Computed values

Calculations on the surface reaction CH₃NH* → CH₂NH* + H* on aluminum-terminated D023-ZrAl₃(110) with r2SCAN+rVV10//rev-vdW-DF2 (remark: not checked against measurements) yield a reaction energy (each species adsorbed separately) of 1.03 eV.
With optB88-vdW//rev-vdW-DF2, we obtain for the reaction SiH4* + F* → SiH3* + HF* on Si-terminated tetragonal WSi2(112) precovered with 16.9 F per nm² (1.24 nm² cell) (remark: not checked against measurements; the surface itself rearranges; the layer rearranges into a lower form than its reference; the layer rearranges into a higher form than its reference, and a lower one may exist; the layer has a lower arrangement that the search missed; may include a further rebuilding of the surface) a reaction energy (each species adsorbed separately) of 1.03 eV.
With rev-vdW-DF2, we obtain for the reaction SiH3F* → SiH3* + F* on Si/Ti-terminated Ti5Si3(0001) (remark: not checked against measurements; the program warned about an electronic state) a reaction energy (each species adsorbed separately) of -1.06 eV.
With rev-vdW-DF2//r2SCAN+rVV10, we obtain for the reaction ZnEt2 → ZnEt* + Et* (dissociative adsorption) on bare WO₃(001) slab of the monoclinic polymorph (cell cross-section 1.08 nm² parallel to the surface) (remark: not checked against measurements; charge probably enters the slab's conduction band, so it's sensitive to the k-mesh and method) a reaction energy (from the separated reactants to the product, at the best site found) of -1.55 eV.
Calculations on the elementary step Al(acac)(CH₃)* → Al(CH₃)* + acac* on Rh(100) (acac: acetylacetonate) with r2SCAN+rVV10//rev-vdW-DF2 (remark: this method puts whole depositions too far uphill) yield a reaction energy (each species adsorbed separately) of 0.62 eV.
With rev-vdW-DF2 on r2SCAN+rVV10 geometries, we obtain for the reaction La-O + H2 → La-H + H-O of one molecule with one La-O bond in vitreous La₂O₃ (search over bonds of this kind, lowest result) (remark: the same calculation in r2SCAN+rVV10 missed its lab check on reaction energies; a learned potential made the glass; the search is unsure in glasses with a metal; the attacked bond doesn't fully break) a reaction energy (from the free gas and the empty glass, negative if favourable) of -0.68 eV.
Calculations on CH₃CHCH* → CH₃CCH* + H* on Al/Cu-terminated η2-CuAl(001) (axes b < c < a) with RPBE//rev-vdW-DF2 (remark: not checked against measurements) yield a reaction energy (each species adsorbed separately) of 0.21 eV.
Calculations on the reaction Al(CH3CH(CH2)CH3)Cl* → Al(CH3CH(CH2)CH3)* + Cl* on Al-terminated NiAl(100) with rev-vdW-DF2 (remark: this method puts whole depositions too far uphill) yield a reaction energy (each species adsorbed separately) of -0.55 eV.
With optB88-vdW//rev-vdW-DF2, we obtain for the dissociation of adsorbed CH₃OH into CH₂OH* and H* on Ru(0001) carrying 0.6 p-cymene per nm² (1.59 nm² cell, cymene: p-cymene) (remark: not checked against measurements) a reaction energy (each species adsorbed separately) of -0.08 eV.
With rev-vdW-DF2//r2SCAN+rVV10, we obtain for the reaction MoO2Cl* → MoO2* + Cl* (further dissociation; following MoO2Cl2 → MoO2Cl* + Cl*; the grafted Mo is bonded to one N and one Ta of the surface) on bare cubic TaN(100), distorted (cell cross-section 1.54 nm² parallel to the surface) (remark: not checked against measurements; its electronic state is in doubt; other bonds change too; the ideal slab's distortion is peculiar to this cell; the starting surface has a lower form) a reaction energy of -0.40 eV.
With r2SCAN+rVV10//rev-vdW-DF2, we obtain for the surface step SiH₃N(CH₃)₂(ads) → N(CH₃)₂(ads) + SiH₃(ads) on RuSi(110) (CsCl type, Ru/Si termination) with 14.4 preadsorbed Si per nm² (0.97 nm² of surface per periodic cell) (remark: not checked against measurements; the surface itself rearranges) a reaction energy (each species adsorbed separately) of -0.25 eV.
Calculations on the ligand transfer F* + TiCl4 → Cl* + TiFCl3, which hands Cl to a top Al atom (originally bonded to 3 O and 3 F; already with 1 Cl in place of as many F) on fluorinated (0001)-oriented alpha-phase Al₂O₃, fluorine areal density 15.3×10¹⁴ cm⁻² (simulation cell with a 1.37 nm² cross-section parallel to the surface) with ωB97M-V//r2SCAN+rVV10 (remark: not checked against measurements; a surface atom is also pulled from its site; the product has a lower form) yield a reaction energy (from the separated reactants to the separated products) of 2.22 eV and a desorption energy of the gaseous product of 0.68 eV.
With RPBE//r2SCAN+rVV10, we obtain for the etch step *Al + *NH2 + HBr(g) → *Al-Br + NH3(g) (HBr turning NH2 into NH3; once the site has reacted with 1 HBr) on AlN(10-10) surface passivated with one fluorine atom on every top-layer aluminum and one hydrogen atom on every top-layer nitrogen (computational cell spanning 0.93 nm² in the surface plane) (remark: not checked against measurements; other bonds change too; the reference surface relaxed to a lower form) a reaction energy (from the separated reactants to the separated products, at the best site found) of 0.56 eV.
With ωB97M-V//r2SCAN+rVV10, we obtain for the reaction O-H* + AlMe2(OiPr) → O-AlMe(OiPr)* + CH4 (first ligand exchange) on hydroxylated m-HfO₂(-111) (2.3 terminal OH, 2.3 bridging OH and 2.3 H₂O per nm²) (cell cross-section 1.31 nm² parallel to the surface) (remark: not checked against measurements) a reaction energy (from the separated reactants to the separated products) of -4.05 eV, a reaction energy (from the separated reactants to the separated products, at the best site found) of -4.11 eV, a reaction energy (from the separated reactants to the adsorbed products, before desorption) of -4.31 eV and a desorption energy of the gaseous product of 0.27 eV.
With r2SCAN+rVV10//rev-vdW-DF2, we obtain for IrO₂* dissociation to IrO* + O* at the (100) surface of iridium (remark: this method puts whole depositions too far uphill) a reaction energy (each species adsorbed separately) of -0.80 eV.
Calculations on the reaction Hf(CH3O)(MeCp)2(NH2)* + H* → Hf(MeCp)2(NH2)* + CH3OH* on Hf/N-terminated HfN(100) with r2SCAN+rVV10//rev-vdW-DF2 (remark: this method puts whole depositions too far uphill) yield a reaction energy (each species adsorbed separately) of 2.05 eV.
With optB88-vdW//rev-vdW-DF2, we obtain for decomposition of adsorbed CH₂OH to adsorbed CH₂ and adsorbed OH on Al/Ru-terminated RuAl(110) (remark: not checked against measurements) a reaction energy (each species adsorbed separately) of -1.12 eV.
Calculations on the surface reaction SiHI(a) → SiH(a) + I(a) on the Si termination of HfSi(210) (unit cell axes b < c < a) with rev-vdW-DF2 (remark: not checked against measurements) yield a reaction energy (each species adsorbed separately) of 0.02 eV.
With optB88-vdW//rev-vdW-DF2, we obtain for the reaction AlH(CH3)2* → Al(CH3)2* + H* on Al-terminated θ-CuAl2(001) precovered with 1.1 iPr-amd per nm² (1.83 nm² cell, iPr-amd: N,N'-diisopropylacetamidinate) (remark: this method puts whole depositions too far uphill) a reaction energy (each species adsorbed separately) of 0.37 eV.
Calculations on the reaction Ga(CH3)2* + H* → GaCH3* + CH4(g) (elimination from an adsorbed fragment; the group's CH3 leaves with the other site's H) at the two atoms of one dimer (Ge-Ga(CH3)2 and Ge-H) on otherwise hydrogen-terminated Ge(001) 2x1 surface (cell cross-section 2.56 nm² parallel to the surface) with r2SCAN+rVV10 (remark: not checked against measurements) yield a reaction energy (to the separated products) of 0.59 eV, a reaction energy (to the adsorbed products, before desorption) of 0.41 eV and a desorption energy of the gaseous product of 0.18 eV.
Calculations on the etch step (*O)SiF3 + CH3F(g) → *OCH3 + SiF4(g) (CH3F breaking the last Si-O back bond; once the site has reacted with 1 HF) on (0001) face of alpha-quartz SiO₂ bearing 9.7 geminal silanols per square nanometer (computational cell spanning 1.44 nm² in the surface plane) with HSE06-D3(BJ)//r2SCAN+rVV10 with a ωB97M-V cluster correction (remark: not checked against measurements; other bonds change too) yield a reaction energy (from the separated reactants to the separated products) of 0.39 eV and a reaction energy (from the separated reactants to the adsorbed products, before desorption) of 0.14 eV.
With PBE0-D3(BJ) on r2SCAN+rVV10 geometries, we obtain for the reaction Si-O + CH3OH → Si-OCH3 + H-O of one molecule with one Si-O bond in amorphous porous organosilicate (SiCOH) with a 2:3 molar ratio of methyl groups to silicon (Si₂₇C₁₈O₄₅H₅₄ structural model) (mean of representative bonds, n = 3) (remark: the same calculation in r2SCAN+rVV10 missed its lab check on reaction energies; the glass is a bond-switching model) a reaction energy (from the free gas and the empty glass, negative if favourable) of 0.15 eV.
Calculations on the reaction C(CH3)3* → H* + CH2C(CH3)2(g) (β-hydride elimination; the group's β H atom goes to a surface P atom that is bonded to its site) at two bonded surface atoms (In-C(CH3)3 and bare P) on otherwise bare InP(110) (cell cross-section 1.47 nm² parallel to the surface) with HSE06-D3(BJ)//r2SCAN+rVV10 (remark: not checked against measurements) yield a reaction energy (to the separated products) of 1.14 eV.
Calculations on the reaction SiH3CH3* → CH3* + SiH3* on Si-terminated PtSi(011) (axes b < a < c) precovered with 3.8 CH3 per nm² (1.58 nm² of surface per periodic cell) with optB88-vdW//rev-vdW-DF2 (remark: not checked against measurements) yield a reaction energy (each species adsorbed separately) of -1.18 eV.
With optB88-vdW//rev-vdW-DF2, we obtain for Si₃H₈* → SiH₃SiH₂* + SiH₃* on the (111) face of NiSi, Ni/Si-terminated, with 1.3 iPr-amd nm⁻² preadsorbed (1.54 nm² cell, iPr-amd: N,N'-diisopropylacetamidinate) (remark: not checked against measurements; an adsorbed state may be short-lived; only a state on top of the layer, and a chemisorbed one may have been missed; it may split as it lands) a reaction energy (each species adsorbed separately) of -1.44 eV.
Calculations on the reaction NiCl2* → NiCl* + Cl* on Ni-terminated δ-Ni2Si(100) (axes b < a < c) precovered with 5.7 Cl per nm² (1.05 nm² of surface per periodic cell) with r2SCAN+rVV10//rev-vdW-DF2 (remark: this method puts whole depositions too far uphill; an adsorbed state may be short-lived; it may split as it lands) yield a reaction energy (each species adsorbed separately) of -0.11 eV.
Calculations on the reaction Ta-N + H2S → Ta-SH + H-N of one molecule with one Ta-N bond in vitreous Ta₃N₅ (one representative bond of length 2.09 Å between the attacked Ta (bound to 5 N) and the departing N (bound to 4 Ta, at 97°, 99° and 148° to the bond)) with r2SCAN+rVV10 (remark: this method missed its lab check on reaction energies; a learned potential made the glass; other bonds change too; the search is unsure in glasses with a metal; the attacked bond doesn't fully break) yield a reaction energy (from the free gas and the empty glass, negative if favourable) of 1.29 eV.
With rev-vdW-DF2 on r2SCAN+rVV10 geometries, we obtain for the reaction Si-O + HF → Si-F + H-O of one molecule with one Si-O bond in amorphous Na2Si2O5 (lowest found in a search over such bonds) (remark: the same calculation in r2SCAN+rVV10 missed its lab check on reaction energies; a learned potential made the glass; the search is unsure in glasses with a metal; the attacked bond doesn't fully break) a reaction energy (from the free gas and the empty glass, negative if favourable) of -1.30 eV.
With PBE0-D3(BJ) on r2SCAN+rVV10 geometries, we obtain for the reaction Si-C + H2S → Si-SH + H-C of one molecule with one Si-C bond in SiOCN (amorphous, 11 at% H, model formula Si₄₀O₄₀N₁₈C₁₀H₁₄) (mean of representative bonds, n = 3) (remark: the same calculation in r2SCAN+rVV10 missed its lab check on reaction energies; the glass is a bond-switching model; many such bonds gave no path) a reaction energy (from the free gas and the empty glass, negative if favourable) of 0.52 eV.
With rev-vdW-DF2 on r2SCAN+rVV10 geometries, we obtain for the reaction Sc-O + HF → Sc-F + H-O of one molecule with one Sc-O bond in vitreous Sc₂O₃ (search over bonds of this kind, lowest result) (remark: the same calculation in r2SCAN+rVV10 missed its lab check on reaction energies; a learned potential made the glass; the search is unsure in glasses with a metal; the attacked bond doesn't fully break) a reaction energy (from the free gas and the empty glass, negative if favourable) of -1.67 eV.
With optB88-vdW//rev-vdW-DF2, we obtain for the cleavage of one Al–F bond in adsorbed Al(N(CH₃)₂)F₂ to give adsorbed Al(N(CH₃)₂)F and F on Al-terminated Ni₂Al₃(10-11) (remark: this method puts whole depositions too far uphill) a reaction energy (each species adsorbed separately) of 0.41 eV.
Calculations on the HCl(a) → Cl(a) + H(a) dissociation step on the Ni(111) facet with optB88-vdW//rev-vdW-DF2 (remark: not checked against measurements) yield a reaction energy (each species adsorbed separately) of -1.63 eV.